compound & symmetry & system & method & change in net magnetic moment per vacancy [μB] \\
\hline
BaCd$_{4}$Al$_{12}$Se$_{9}$S$_{12}$ & Cmm2, #35 & neutral vacancy on the cadmium sublattice & r2SCAN+rVV10 & 0.00 \\
La$_{3}$InO$_{6}$ & Cmc2$_{1}$, #36 & neutral vacancy on the oxygen sublattice & DFT-r2SCAN & 0.00 \\
VW4O12 & Immm & neutral O vacancy & DFT-r2SCAN & 0.11 \\
Rb6MnW2O12 & C2/m & neutral O vacancy & r2SCAN+U & 2 \\